{"compound": "alpha-quartz SiO2", "space_group": "P3221", "system": "As on Si's site next to a vacancy of O, charge 0, spin 1/2, about C1 symmetry, nucleus: As with 3 O at 1.77 to 1.78 Å, part of the defect, 2.93 Å from the atom with the most spin", "method": "PBEsol on HSE06 geometries", "⁷⁵As nuclear quadrupole coupling constant [MHz]": -147, "integrated spin magnetization in the atom's Voronoi volume [electrons]": 0.178}
{"compound": "cubic GaAs", "space_group": "F-43m", "system": "V_Ga defect at the 90° Shockley partial with As core, Burgers vector 1/6⟨112⟩, line along ⟨110⟩, glide plane (111), core structure: glide set, with the double-period reconstruction, one defect per 16.0 Å of line", "method": "HSE06 on r²SCAN geometries", "remark": "the same calculation in r2SCAN missed its lab check in Si; includes the potential of a charged line, which depends on the cell", "dislocation binding energy for a Fermi level 0.25 eV above the valence band maximum, positive if attractive [eV]": 1.51, "dislocation binding energy for a Fermi level 1.11 eV above the valence band maximum, positive if attractive [eV]": 1.99}